2H-SnS2 in P-3m1 was studied in LDA (VWN) (remark: doubtful: it includes the strain energy of another functional's geometry), where its energy relative to the Fd-3m structure equals -6.42 meV/atom.
Within SCAN, MoO2 in I4_1/amd, No. 141 (remark: doubtful: it includes the strain energy of another functional's geometry) is found to have an energy relative to the Fd-3m structure of -253.1 meV/atom.
Within DFT-LDA, beta-Si3N4 in P63/m (remark: doubtful: it includes the strain energy of another functional's geometry) is found to have an energy relative to the Fd-3m structure of -68.73 meV/atom.
TiS2 in P6_3/mmc, No. 194 was studied in DFT-LDA, where its energy relative to the Fd-3m structure equals 132.3 meV/atom.
Within TPSS, AuO2 in Fm-3m, No. 225 (remark: doubtful: it includes the strain energy of another functional's geometry) is found to have an energy relative to the Fd-3m structure of 192.0 meV/atom.